Calculated properties

Q: What does LDA give for Po₆Bi₄As₂Se₃ [C2/m] (remark: doubtful: it includes the strain energy of another functional's geometry)?
A: The mixing energy relative to Po₂As₂Se and Po₂Bi₂Se in the R-3m structure is 29.83 meV/atom.